DFT results

Q: What does r2SCAN on HSE06 geometries give for As on Si's site next to Zn on Si's site in diamond cubic Si (Fd-3m) (charge +1, spin 1, about C3v symmetry, nucleus: Si with 4 Si at 2.35 to 2.37 Å, 3.86 Å from the atom with the most spin, mean of 6 alike) (remark: the ground state is unsure; probably depends on the cell's size; the isotropic part lacks core polarization)?
A: The isotropic part of the ²⁹Si hyperfine tensor is -2.87 MHz and the axial component b of the ²⁹Si hyperfine tensor (A∥ = a + 2b) is -1.93 MHz.

Task: estimate the HSE06 hybrid DFT result for V_O near the a-Al₂O₃/a-InGaZnO₄ interface (2.4 Å into the amorphous InGaZnO4 from interface 1, total charge +1, reaction: H in the O vacancy → the vacancy + H on a nearby anion) (remark: one path at one site in one model; the products have a lower arrangement; not checked against measurements).
Answer: reverse reaction barrier 1.17 eV

Task: estimate the r2SCAN-D4//ωB97X-D3(BJ) result for the gas-phase dissociative electron attachment e⁻ + Co(iPr-amd) → Co⁻ + iPr-amd (iPr-amd: N,N'-diisopropylacetamidinato) (remark: not checked against measurements).
Answer: reaction threshold energy from thermochemistry at 0 K 2.13 eV

Task: estimate the scalar-relativistic r2SCAN result for an isolated pair of neutral Ga and Re atoms (lowest electronic state found, positive if the Re end is positive).
Answer: dipole moment with the atoms 1.4 Å apart 0.35 D, dipole moment with the atoms 1.5 Å apart 0.59 D, dipole moment with the atoms 1.6 Å apart 0.75 D, dipole moment with the atoms 1.8 Å apart 0.91 D, dipole moment with the atoms 2 Å apart 0.91 D and dipole moment with the atoms 2.2 Å apart 0.86 D

Q: What does r2SCAN+rVV10 give for the (10-10)-oriented 180° domain wall in AlN with the wurtzite structure (IDB* model of the zigzag inversion domain boundary, ε_11 = ε_22 = -1% (3 = polar axis)) (remark: this method missed its lab check)?
A: The dilatation normal to the domain wall is 3 pm.

Task: estimate the rev-vdW-DF2 result for the reaction Mo((CH3)3CN)2* → Mo(CH3C(CH2)(CH3)N)((CH3)3CN)* + H* on Mo(321) (remark: this method puts whole depositions too far uphill).
Answer: Δ_rE for separately adsorbed species -1.01 eV

Q: What does r2SCAN+rVV10 give for a surface Ge atom (bonded to H and 2 Ge, and to Hf of the adsorbate; 0.2 Å above the adsorbate-free surface's top heavy atom) beside reacted Hf(OMe)4 (inserted into a surface Ge-Si bond) on Si₀.₅Ge₀.₅(100)-(2×1) with the dangling bond of every dimer atom saturated by one H (adsorbate coverage of 0.82 per nm²) (remark: one random arrangement of the alloy; other products may be lower)?
A: The r(Ge-H) is 1.56 Å, the Ge-Ge bond distance is 2.44 Å and the surface–adsorbate Ge–Hf bond length is 2.79 Å.

Q: What does CCSD(T)//ωB97X-D3(BJ) give for the gas-phase dissociative ionization e⁻ + AsH2(NHMe) → AsH(NHMe)⁺ + H + 2 e⁻ (remark: not checked against measurements)?
A: The reaction threshold energy from thermochemistry at 0 K is 9.86 eV.

Q: What does ωB97M-V/C-PCM//B3LYP-D4 give for Si–O bond scission in Si(CH₃)(OH)₂–OSiH₃ (low-k SiCOH cluster model) by H₃PO₄ together with H₃O⁺ in water (3 additional explicit water molecules, 1 M preassociated etchant, associative pathway) (remark: this method missed its lab check)?
A: The ΔG(separated reactants → reactant complex) at 25 °C is 9.1 kJ/mol, the first transition-state free energy with respect to infinitely separated reactants (silicon–oxygen bond formation and hydrogen transfer, 25 °C) is 82.8 kJ/mol, the Gibbs free energy change for forming the intermediate adduct from the separated reactants at 25 °C is 78.9 kJ/mol, the Gibbs energy of the Si–O cleavage/H-transfer transition state TS2 at 25 °C relative to the reactants at infinite separation is 77.6 kJ/mol and the ΔG_PC relative to isolated reactants (T = 25 °C) is 33.8 kJ/mol.

Q: What does HSE06 hybrid DFT give for GaNiZr (P-62m) (remark: not checked against measurements; the lattice has imaginary phonons at 295 K in one or more functionals)?
A: The ρλ along the a axis at constant λ is 243 ×10⁻¹⁶ Ω m², the ρλ along the c axis at constant λ is 9.04 ×10⁻¹⁶ Ω m² and the directionally averaged resistivity–mean free path product, constant-λ approximation is 25.2 ×10⁻¹⁶ Ω m².

Task: estimate the HSE06 on r2SCAN geometries result for an In atom (bonded to 4 O; to 5 O without the defect; 3.97 Å from the defect) at an O vacancy holding one H (charge +1; as H on metal; the missing O was bonded to 1 In, 1 Ga and 2 Zn; nearest metals Zn at 2.0 Å, Zn at 2.0 Å, Ga at 2.2 Å, In at 2.9 Å and Zn at 3.1 Å) in amorphous InGaZnO_x (In/Ga/Zn molar ratio 2/1/2) (remark: such values missed their lab check, which had only other elements; a learned potential made the glass; includes a lasting rearrangement of the glass).
Answer: QCC C_Q for In-115 -276 MHz

Task: estimate the DFT (PBEsol) result for the Si_Ru substitution at the CSL Σ9 (221)[1-10] symmetric tilt boundary in RuAl (CsCl structure) (one impurity atom per 0.80 nm²) (remark: not checked against measurements).
Answer: minimum segregation energy over all sites, relative to a substitutional site in bulk RuAl (negative if bound) -1.51 eV

Q: What does HISS give for interstitial H in non-crystalline Ga-Zn oxide of metal ratio Ga:Zn = 2:1 (E_F = E_CBM, μ = ½E(H₂)) (remark: a learned potential made the glass; not checked against measurements)?
A: The SD over samples of the formation energy at the ground-state site, q = +1 is 0.17 eV and the standard deviation across samples of the formation energy at the most stable site in charge state -1 (hydride only for charge -1) is 0.33 eV.

Task: estimate the RPBE result for the Σ9 (111)/(-1-15)[1-10] asymmetric tilt grain boundary in fluorite CoSi2 (remark: not checked against measurements; may include another fault beside the boundary; a lower structure may exist).
Answer: excess energy of the grain boundary per unit area 0.826 J/m2

Task: estimate the PBEsol ΔSCF on r2SCAN+rVV10 geometries result for a Zr atom (bonded to 4 N, and to O and Ru of the surface) of intact adsorbed Zr(NMe2)4 on Ru(0001)-p(2×2)-O (θ = 1/4, hcp sites) (adsorbate coverage of 0.99 per nm²) (remark: not checked against measurements; less sure for a transition metal in a compound).
Answer: core-level Zr 3d5/2 binding-energy shift (relative to Zr bonded to 4 N in gaseous Zr(NMe2)4, after adding the adsorbate-free surface's work function) 0.32 eV

Task: estimate the r2SCAN-D4//ωB97X-D3(BJ) result for the Sr(OH)⁺ + OH + 2e⁻ channel in electron ionization of gas-phase Sr(OH)₂ (remark: not checked against measurements).
Answer: reaction threshold energy from thermochemistry at 0 K 9.37 eV

Task: estimate the r2SCAN meta-GGA result for an O atom (bonded to 2 In and 1 Ga; 2.78 Å from the defect) at an O vacancy holding one H (charge -1; as H on metal; the missing O was bonded to 3 In; nearest metals In at 2.1 Å, In at 2.1 Å, In at 3.1 Å, In at 3.6 Å and Ga at 3.7 Å) in amorphous InGaZnO_x (In/Ga/Zn molar ratio 10/1/1) (remark: not checked against measurements; a learned potential made the glass; it may ionize in a larger cell; metals trap two of the electrons, and in HSE06 such forms are almost never as stable as charge +1; includes a lasting rearrangement of the glass; without the cell's charged background, about 0.2 eV higher per unit of positive charge; with the core hole its sign may differ).
Answer: initial-state ΔBE(O 1s) vs. the O mean in the defect-free film 0.13 eV and O 1s BE shift (initial state only, same atom, defective minus pristine) 0.09 eV

Task: estimate the PBE0-D3(BJ)//ωB97X-D3(BJ) result for the gas-phase dissociative ionization e⁻ + NiHI → NiI + H⁺ + 2 e⁻ (remark: not checked against measurements).
Answer: reaction threshold energy from thermochemistry at 0 K 15.81 eV

Task: estimate the ωB97X-D3(BJ) result for gaseous SiH2(SMe) (name: dihydrido(methanethiolato)silicon).
Answer: Si–H distance (center to ligand) 1.486 Å, d(Si–S) 2.112 Å, H–Si–H interatomic angle 111 deg, minimum H-Si-S angle 106 deg and largest H–Si–S bond angle 110 deg

Task: estimate the rev-vdW-DF2 result for the O-transfer step from adsorbed OCHNCH(O)CO to the Cu(111) surface, OCHNCH(O)CO* → OCHNCHCO* + O* (remark: this method missed its lab check).
Answer: energy barrier for the surface reaction from the adsorbed initial state 0.85 eV

Q: What does DFT-LDA give for wurtzite Al₀.₇₅Sc₀.₂₅N containing 16.7 at.% gallium relative to total cations ((0001) film, ε_xx = ε_yy = +3%, single SQS cell (Al₂₈Sc₁₂Ga₈N₄₈), single ferroelectric domain) (remark: not checked against measurements)?
A: The e33 is 3.23 C/m2, the e31 is -0.64 C/m2, the e15 is -0.13 C/m2 and the effective piezoelectric stress coefficient e31,f of a clamped film is -2.96 C/m2.

Task: estimate the r2SCAN+rVV10 result for a t-Hf₀.₅Zr₀.₅O₂ (101) slab in vacuum (P42/nmc, 5 cation layers) (indexed using lattice parameters 3.6, 3.6 and 5.2 Å, alternating planes of hafnium and zirconium, uptake of 1 HF per 45 Å² cell on each face) (remark: not checked against measurements; sensitive to the arrangement of H; the k-mesh can miss a band edge).
Answer: E_vac − E_CBM(bulk) at the surface with the higher vacuum level 3.07 eV and E_ea relative to the bulk conduction-band edge (face with the lower vacuum energy) 2.99 eV

Q: What does HSE06+rVV10 on r2SCAN+rVV10 geometries give for one Pt atom on suspended graphene containing a single C vacancy (remark: the same calculation in r2SCAN+rVV10 missed its lab check)?
A: The binding energy at the most stable site, relative to the free atom (positive = bound) is 7.34 eV, the transition-state energy for penetration relative to the free atom is -4.00 eV, the lowest-energy-site energy with respect to an adatom on the pristine monolayer is -5.74 eV and the energy of the penetration transition state referenced to the adatom on the pristine sheet is -2.41 eV.

Q: What does CCSD(T)//ωB97X-D3(BJ) give for gaseous LuH (name: lutetium monohydride) (remark: not checked against measurements)?
A: The first vertical ionization energy is 6.73 eV and the adiabatic IE is 6.73 eV.

Task: estimate the RPBE//rev-vdW-DF2 result for the dissociation of adsorbed SiHF into adsorbed SiH and adsorbed F on the Ru/Si-terminated (110) surface of CsCl-type RuSi (remark: the saddle has no imaginary mode on a rigid slab).
Answer: energy barrier for the surface reaction from the adsorbed initial state 0.79 eV

Q: What does HSE06 hybrid DFT give for an Oᵢ-O(C) pair in 4H-carborundum (4H polytype, charge +1, spin 1/2, on the hexagonal site of C, about Cs symmetry, nucleus: Si with 4 C at 1.88 to 1.90 Å, 3.05 Å from the atom with the most spin, mean of 2 alike) (remark: this charge is never the stable one; the isotropic part lacks core polarization)?
A: The ²⁹Si principal hyperfine coupling constant (smallest in magnitude) is -18.8 MHz, the intermediate-magnitude principal value of the ²⁹Si hyperfine tensor is -19.4 MHz and the largest-magnitude principal component of A(²⁹Si) is -21.5 MHz.

Task: estimate the B2GP-PLYP-D3(BJ)//ωB97X-D3(BJ) result for the gas-phase dissociative electron attachment e⁻ + RuCp(allyl) → RuCp⁻ + allyl (remark: not checked against measurements; a ground state's spin is unsure).
Answer: reaction threshold energy from thermochemistry at 0 K 3.71 eV

Task: estimate the r2SCAN+rVV10 result for the band of the antisymmetric Ge-H stretch of GeH3 bonded to Ge (2 modes per cell) at the reacting site before the step GeH3* → GeH* + H2(g) (at two bonded surface atoms (Ge-GeH3 and Ge-H)) on otherwise hydrogen-terminated Ge(110) surface (1.4 nm² surface cell).
Answer: intensity-weighted band center in the harmonic approximation 2148 1/cm, anharmonic wavenumber estimated from a Morse potential 2070 1/cm and harmonic frequency with H replaced by D 1531 1/cm

Task: estimate the RPBE result for moly disilicide (I4/mmm) (C11b-type, [001] tensile test with a constant 2 GPa hydrostatic tensile preload, lateral and shear stresses relaxed, stress and strain zeroed at the preload) (remark: not checked against measurements; in r2SCAN an instability sets in before the peak).
Answer: ideal tensile strength (first maximum of the true stress) 31.7 GPa and ε_eng at peak tensile stress 17.5 %

Q: What does transition-state theory on r2SCAN+rVV10 give for the reaction O-H* + Ru(tmm)(CO)3 → O-Ru(CO)3(tmm·H)* (Ru(tmm)(CO)3 = tricarbonyl(trimethylenemethane)ruthenium) on amorphous SiO₂ with a methylated surface, used as a model of SiOCH, having 2.8 Si-CH₃ and 1.4 OH per square nanometer (10 Pa gas pressure, 1.45 nm² cell) (remark: this method missed its lab check on sticking probabilities; one patch of a glass that a learned potential made; the product can fall back, so it assumes a further step that takes 1 s; the saddle may be that of another motion; the slab may have a lower form)?
A: The log10 of the site-normalised net rate (s⁻¹) at 150 °C, parallel reactions not considered is -6.7, the log10 of the site-normalised net rate (s⁻¹) at 250 °C, parallel reactions not considered is -7.0, the log10 of the site-normalised net rate (s⁻¹) at 350 °C, parallel reactions not considered is -8.0 and the log10 of the site-normalised net rate (s⁻¹) at 450 °C, parallel reactions not considered is -8.8.

Q: What does r2SCAN meta-GGA give for N on O's site in amorphous InGaZnO4 of low density (4.75 g/cm³) (at an O site originally bonded to Ga at 1.86 Å, Zn at 1.96 Å, Zn at 2.00 Å, Zn at 2.07 Å) (remark: a learned potential made the glass; not checked against measurements, and a related check on crystals missed; a single hole may be bound too weakly; one site in one model; the holes would rather be in the valence band)?
A: The effective correlation energy U_eff is 0.92 eV.

Q: What does r2SCAN ΔSCF on r2SCAN+rVV10 geometries give for a surface Ir atom (bonded to H and 9 Ir, and to 2 B of the adsorbate; 0.2 Å above the adsorbate-free surface's top heavy atom) beside reacted B2H6 (split into B2H3 (on Ir) and 3 × H (on Ir)) on pristine Ir(111) (adsorbate coverage of 0.98 per nm²) (remark: its lab check passed, but had no case like this; other products may be lower)?
A: The Fermi-referenced Ir 4f7/2 XPS binding energy calibrated to a single measured peak is 60.80 eV, the Ir 4f7/2 binding energy shift relative to the substrate peak is -0.01 eV, the initial-state part of BE(Ir 4f7/2) − BE(substrate Ir 4f7/2) is -0.28 eV and the final-state contribution to the Ir 4f7/2 core-level shift relative to the substrate peak is 0.27 eV.